HISS run on monoclinic ZrO2 (space group P21/c), S on O's site, on the O site with 3 Zr neighbours at a mean 2.09 Å, net spin 0 μB at charge +6 and 1 μB at charge +5, in a metastable form at charge +5 (remark: it has rearranged away from the named sites; one charge is never the lowest (negative U); an unsure charge correction; such values missed their lab check) finished: lattice relaxation energy in charge state +6, starting from the relaxed structure of charge state +5 = 1.07 eV, dimensionless Huang–Rhys coupling constant S for the defect relaxing in charge state +6 from its charge +5 geometry = 21, effective phonon energy at charge +6, +6/+5 configuration coordinate = 43 meV, lattice relaxation energy in charge state +5, starting from the relaxed structure of charge state +6 = 0.87 eV, dimensionless Huang–Rhys coupling constant S for the defect relaxing in charge state +5 from its charge +6 geometry = 18, effective phonon energy at charge +5, +6/+5 configuration coordinate = 41 meV
HISS run on beta-silicon nitride, substitutional Ta impurity at the Si site, net spin 1 μB at charge 0 and 0 μB at charge -1 (remark: the spin is unsure; a lower electronic state was found; such values missed their lab check) finished: lattice relaxation energy in charge state 0, starting from the relaxed structure of charge state -1 = 1.28 eV, dimensionless Huang–Rhys coupling constant S for the defect relaxing in charge state 0 from its charge -1 geometry = 30, effective phonon energy at charge 0, 0/-1 configuration coordinate = 38 meV, lattice relaxation energy in charge state -1, starting from the relaxed structure of charge state 0 = 0.99 eV, dimensionless Huang–Rhys coupling constant S for the defect relaxing in charge state -1 from its charge 0 geometry = 24, effective phonon energy at charge -1, 0/-1 configuration coordinate = 35 meV
DD-r2SCAN run on Si (silicon), Au at an interstitial site, net spin 0 μB at charge +1 and 1 μB at charge 0 (remark: one charge is never the lowest (negative U); such values missed their lab check) finished: lattice relaxation energy in charge state +1, starting from the relaxed structure of charge state 0 = 0.19 eV
DD-r2SCAN run on alpha-quartz silicon dioxide, substitutional P impurity at the O site, net spin 1 μB at charge +4 and 0 μB at charge +3, in a metastable form at charge +4 (remark: it has rearranged away from the named sites; one charge is never the lowest (negative U); an unsure charge correction; such values missed their lab check) finished: lattice relaxation energy in charge state +4, starting from the relaxed structure of charge state +3 = 2.50 eV, lattice relaxation energy in charge state +3, starting from the relaxed structure of charge state +4 = 2.82 eV
DD-r2SCAN run on GaN (gallium(III) nitride), substitutional Nb impurity at the Ga site, net spin 1 μB at charge +1 and 2 μB at charge 0 (remark: such values missed their lab check) finished: lattice relaxation energy in charge state +1, starting from the relaxed structure of charge state 0 = 0.66 eV, dimensionless Huang–Rhys coupling constant S for the defect relaxing in charge state +1 from its charge 0 geometry = 11, effective phonon energy at charge +1, +1/0 configuration coordinate = 54 meV, lattice relaxation energy in charge state 0, starting from the relaxed structure of charge state +1 = 0.63 eV, dimensionless Huang–Rhys coupling constant S for the defect relaxing in charge state 0 from its charge +1 geometry = 11, effective phonon energy at charge 0, +1/0 configuration coordinate = 50 meV
DFT-HSE06 run on InGaZnO4 (IGZO) (space group P2/m), substitutional vanadium impurity at the Ga site, with its cations ordered, net spin 1 μB at charge +1 and 2 μB at charge 0 (remark: such values missed their lab check) finished: lattice relaxation energy in charge state +1, starting from the relaxed structure of charge state 0 = 1.21 eV, dimensionless Huang–Rhys coupling constant S for the defect relaxing in charge state +1 from its charge 0 geometry = 33, effective phonon energy at charge +1, +1/0 configuration coordinate = 33 meV, lattice relaxation energy in charge state 0, starting from the relaxed structure of charge state +1 = 1.27 eV, dimensionless Huang–Rhys coupling constant S for the defect relaxing in charge state 0 from its charge +1 geometry = 36, effective phonon energy at charge 0, +1/0 configuration coordinate = 31 meV
DD-r2SCAN run on monoclinic HfO2 (space group P21/c), La on Hf's site next to interstitial H, net spin 1 μB at charge +1 and 0 μB at charge 0, in a metastable form at charge 0 (remark: from an extrapolated curve; such values missed their lab check) finished: lattice relaxation energy in charge state +1, starting from the relaxed structure of charge state 0 = 1.20 eV, dimensionless Huang–Rhys coupling constant S for the defect relaxing in charge state +1 from its charge 0 geometry = 39
HISS run on 4H-SiC (space group P63mc), Cl on C's site, on the hexagonal site of C, net spin 1 μB at charge 0 and 0 μB at charge -1 (remark: such values missed their lab check) finished: lattice relaxation energy in charge state 0, starting from the relaxed structure of charge state -1 = 0.64 eV, dimensionless Huang–Rhys coupling constant S for the defect relaxing in charge state 0 from its charge -1 geometry = 9.5, effective phonon energy at charge 0, 0/-1 configuration coordinate = 63 meV, lattice relaxation energy in charge state -1, starting from the relaxed structure of charge state 0 = 0.53 eV, dimensionless Huang–Rhys coupling constant S for the defect relaxing in charge state -1 from its charge 0 geometry = 7.5, effective phonon energy at charge -1, 0/-1 configuration coordinate = 65 meV
DD-r2SCAN run on HfZrO4 (HZO) (space group Pc), substitutional W impurity at the Hf site, net spin 1 μB at charge +1 and 2 μB at charge 0 (remark: such values missed their lab check) finished: lattice relaxation energy in charge state +1, starting from the relaxed structure of charge state 0 = 0.97 eV, dimensionless Huang–Rhys coupling constant S for the defect relaxing in charge state +1 from its charge 0 geometry = 17, effective phonon energy at charge +1, +1/0 configuration coordinate = 49 meV, lattice relaxation energy in charge state 0, starting from the relaxed structure of charge state +1 = 0.98 eV, dimensionless Huang–Rhys coupling constant S for the defect relaxing in charge state 0 from its charge +1 geometry = 18, effective phonon energy at charge 0, +1/0 configuration coordinate = 48 meV
DD-r2SCAN run on beta-Ga2O3 (space group C2/m), vacancy of O next to a vacancy of O, on the O site with 3 Ga neighbours at a mean 1.91 Å and the O site with 3 Ga neighbours at a mean 1.87 Å, net spin 0 μB at charge +2 and 1 μB at charge +1 (remark: one charge is never the lowest (negative U); from an extrapolated curve; such values missed their lab check) finished: lattice relaxation energy in charge state +1, starting from the relaxed structure of charge state +2 = 1.29 eV, dimensionless Huang–Rhys coupling constant S for the defect relaxing in charge state +1 from its charge +2 geometry = 54
DFT-HSE06 run on zinc-blende SiGe (space group F-43m), Ta on Si's site, an ordered alloy, net spin 1 μB at charge 0 and 2 μB at charge -1 (remark: such values missed their lab check) finished: lattice relaxation energy in charge state 0, starting from the relaxed structure of charge state -1 = 0.03 eV, dimensionless Huang–Rhys coupling constant S for the defect relaxing in charge state 0 from its charge -1 geometry = 1.6, effective phonon energy at charge 0, 0/-1 configuration coordinate = 19 meV, lattice relaxation energy in charge state -1, starting from the relaxed structure of charge state 0 = 0.03 eV, dimensionless Huang–Rhys coupling constant S for the defect relaxing in charge state -1 from its charge 0 geometry = 1.6, effective phonon energy at charge -1, 0/-1 configuration coordinate = 19 meV
DFT-HSE06 run on AlN (aluminum nitride), substitutional Si impurity at the N site, net spin 1 μB at charge 0 and 0 μB at charge -1 (remark: such values missed their lab check) finished: lattice relaxation energy in charge state 0, starting from the relaxed structure of charge state -1 = 0.68 eV, dimensionless Huang–Rhys coupling constant S for the defect relaxing in charge state 0 from its charge -1 geometry = 12, effective phonon energy at charge 0, 0/-1 configuration coordinate = 47 meV, lattice relaxation energy in charge state -1, starting from the relaxed structure of charge state 0 = 0.70 eV, dimensionless Huang–Rhys coupling constant S for the defect relaxing in charge state -1 from its charge 0 geometry = 12, effective phonon energy at charge -1, 0/-1 configuration coordinate = 48 meV
DFT-r2SCAN run on Ge (germanium), substitutional Co dopant, net spin 2 μB at charge -1 and 3 μB at charge -2 (remark: depends on the cell's size; this level is far from its measurements; such values missed their lab check) finished: lattice relaxation energy in charge state -1, starting from the relaxed structure of charge state -2 = 0.02 eV, dimensionless Huang–Rhys coupling constant S for the defect relaxing in charge state -1 from its charge -2 geometry = 1.6, effective phonon energy at charge -1, -1/-2 configuration coordinate = 14 meV, lattice relaxation energy in charge state -2, starting from the relaxed structure of charge state -1 = 0.03 eV, dimensionless Huang–Rhys coupling constant S for the defect relaxing in charge state -2 from its charge -1 geometry = 1.9, effective phonon energy at charge -2, -1/-2 configuration coordinate = 15 meV
DFT-r2SCAN run on ZnO (zinc(II) oxide), substitutional Mn impurity at the Zn site, net spin 3 μB at charge +2 and 4 μB at charge +1 (remark: one charge would lose its carrier to a band; from an extrapolated curve; such values missed their lab check) finished: lattice relaxation energy in charge state +2, starting from the relaxed structure of charge state +1 = 0.74 eV, dimensionless Huang–Rhys coupling constant S for the defect relaxing in charge state +2 from its charge +1 geometry = 16
HISS run on α-aluminum oxide, substitutional P impurity at the Al site, net spin 0 μB at charge +2 and 1 μB at charge +1 (remark: one charge is never the lowest (negative U); from an extrapolated curve; such values missed their lab check) finished: lattice relaxation energy in charge state +1, starting from the relaxed structure of charge state +2 = 3.39 eV, dimensionless Huang–Rhys coupling constant S for the defect relaxing in charge state +1 from its charge +2 geometry = 73